Calculated properties

Br2ClI3KRbZr (P1) was studied in r²SCAN, where its density equals 3.784 g cm⁻³, its ⟨d_NN⟩ equals 2.838 angstrom, its lattice parameter a equals 7.594 angstrom, its b equals 7.782 angstrom, its lattice parameter c equals 7.890 angstrom and its mean nearest-neighbour (NN) distance of rubidium for a coordination number of 10 equals 3.850 angstrom. Hf2MoPd (P4/mmm) was studied in PET-MAD-S 1.6 (machine-learned potential), where its atomic volume equals 18.2 Å^3/atom. CaNiRuSi2 (I-4m2) was studied in HSE, where its elastic constant C33 equals 185.9 GPa, its elastic constant C44 equals 84.34 GPa, its Poisson's ratio (Voigt–Reuss–Hill average) equals 0.219, its longitudinal sound speed in the polycrystalline material equals 6.681 km/s, its polycrystalline transverse sound velocity equals 4.006 km/s and its Θ_D (elastic) equals 525.6 K. CaPb2SnTe4 (P2/m) was studied in HSE, where its E_form equals -0.75 eV atom⁻¹. MnHfH6 (R-3m) was studied in GGA-PBEsol, where its atomic volume equals 6.3 Å^3/atom. CaMo2O4 (I41/amd) was studied in SOGGA11, where its largest atomic spin magnetic moment equals 1.214 Bohr magnetons. BCuHg2S4 (I-4) was studied in vdW-DF3-opt1, where its E_form equals -0.33 eV atom⁻¹. In2O6W (P-31m) was studied in HSE12+SOC (remark: doubtful), where its m_h* (harmonic average over directions) equals 1.218 m_e. CuMoRh (Imm2) was studied in r²SCAN, where its E_form equals -0.05 eV atom⁻¹. Within r2SCAN+rVV10, MnNi2Pt (C2/m) is found to have an atomic volume of 12.4 Å^3/atom. Within r²SCAN, Ni4PdSc (F-43m) (+3% uniaxial strain along [110]) is found to have an electronic DOS in a window of about ±0.2 eV centered on the Fermi energy of 1.082 states/eV per atom, a strain energy per atom of 7.470 meV atom⁻¹ and a uniaxial tensile stress (negative in compression) of 6.122 GPa. Within r²SCAN, Br2Cs2H4K3Na (Amm2) (remark: doubtful) is found to have a m_h* (harmonic average over directions) of 2.476 m_e.